Calculated properties

[r²SCAN] CaO8P2Sn [No. 15]: hull distance = 1 meV atom⁻¹, cohesive energy = 5.46 eV atom⁻¹, density = 3.85 g/cm^3, SOC-corrected formation energy = -2.550 eV atom⁻¹